Computed values

corundum (aluminium oxide), In<sub>Al</sub>, charge -1, spin 1/2, about C3 symmetry, nucleus: Al with 6 O at 1.82 to 1.99 Å, 3.74 Å from the atom with the most spin, mean of 3 alike by PBEsol on HSE06 geometries (remark: this charge is never the stable one) -> aluminum-27 nuclear quadrupole coupling eQV_zz/h -3.43 MHz, integrated spin magnetization in the atom's Voronoi volume 0.002 electrons